DFT results

Ga3Al4NAs6 in R3m by PET-OMAD-S+D3(BJ) (machine-learned potential) -> volume 20.3 Å³ per atom
Sr2ZrHfO6 in P4/mmm, at 8 GPa by PBEsol -> volume 13.3 Å³ per atom
TiSn2S6 in P-3m1, +1.6% biaxial strain in the (0001) plane, other dimensions held by PBE+D3(BJ) (remark: doubtful) -> mean electron mass 1.09 electron masses
KLaSn2O6 in P4/mmm by PBE+D3(BJ) (remark: doubtful: it includes the strain energy of another functional's geometry) -> energy of formation -2.22 eV per atom